{"formula": "amorphous SiO2 with 4.1 OH per nm²", "case": "surface O atom (bonded to H and Si, and to Hf of the adsorbate; donating an H bond to O; 0.4 Å below the adsorbate-free surface's top heavy atom; one of 2 alike) beside intact adsorbed HfI4, coverage 0.69 per nm²", "xc": "HSE06 ΔSCF on r²SCAN+rVV10 geometries", "remark": "its lab check passed, but had no case like this; one small patch, and a learned potential made the glass; the surface is metastable, as it has a lower form", "core-level O 1s binding energy (from the vacuum level of the adsorbate-free surface, calibrated to one measured line) [eV]": 538.58, "core-level O 1s binding-energy shift (relative to the substrate's own line) [eV]": 0.41}
{"formula": "clean monoclinic HfO2(-111) slab", "case": "surface O atom (bonded to 2 Hf, and to Si of the adsorbate; 0.2 Å above the adsorbate-free surface's top heavy atom) beside reacted Si2Cl6 (split into Cl4Si2 (on Hf and O) and 2 × Cl (on Hf)), coverage 0.76 per nm²", "xc": "PBEsol ΔSCF on r²SCAN+rVV10 geometries", "remark": "its lab check passed, but had no case like this; other products may be lower", "core-level O 1s binding energy (from the vacuum level of the adsorbate-free surface, calibrated to one measured line) [eV]": 536.92, "core-level O 1s binding-energy shift (relative to the substrate's own line) [eV]": 1.27}
{"formula": "(0001)-oriented α-Al2O3 with its surface hydroxylated to 15.3 bridging OH per nm²", "case": "O atom (in C2F3O2; bonded to C, and to Al of the surface) of the adsorbed product of the step OH* + CF3COOH → O2CCF3* + H2O, coverage 0.73 per nm²", "xc": "PBEsol ΔSCF on r²SCAN+rVV10 geometries", "remark": "its lab check passed, but had no case like this; the product may have lower forms", "core-level O 1s binding energy (from the vacuum level of the adsorbate-free surface, calibrated to one measured line) [eV]": 536.79, "core-level O 1s binding-energy shift (relative to the substrate's own line) [eV]": 2.45}